Simulation summary

ordered YOBr$_{0.5}$I$_{0.5}$ (No. 99) / vdW-DF-cx / atomic volume: 21.4 Å^3/atom
rock-salt TaC (Fm-3m), -1.6% biaxial strain in the (110) plane / GGA-PBEsol (remark: doubtful) / strain energy: 12.10 meV atom⁻¹
CaAuZn$_3$ (No. 107) / SOGGA11 (remark: without LO-TO splitting) / ω$_{max}$(Γ): 173 cm⁻¹
K$_2$AlTlI$_6$ (No. 146) / PET-OMat-S (machine-learned potential) / B$_0$: 12 GPa
EuLiSF (No. 129) / PBEsol+U / largest local magnetic moment (spin contribution): 6.738 μB
Cu2ZnPbSe4 (I-4) / r2SCAN meta-GGA / density of electronic states g(E) within roughly 0.2 eV on either side of the Fermi level: 0.269 states/eV per atom
Pt$_4$Ni$_6$LiAu (No. 139) / MACE-MPA-0 (machine-learned potential) / isotropic shear modulus μ (Hill approximation): 73.70 GPa / isotropic Young's modulus in the Voigt–Reuss–Hill (VRH) scheme: 192.6 GPa / elastic tensor component C$_{11}$: 247.8 GPa / elastic tensor component C$_{12}$: 137.3 GPa / elastic tensor component C$_{13}$: 133.9 GPa / elastic tensor component C$_{33}$: 200.1 GPa
BaSrLuBiO$_6$ (No. 216) / OFR2 / E$_{form}$: -2.50 eV atom⁻¹